At the r2SCAN+rVV10 level, the P21/c monoclinic phase of ZrO2 with Si dopants on 6.25% of cation sites and Ti co-dopants on 6.25% (zero external stress, random alloy modelled by one Zr28Si2Ti2O64 SQS) (remark: the monoclinic phase is strongly distorted) shows a mean Bader charge on Zr atoms of 2.69 e.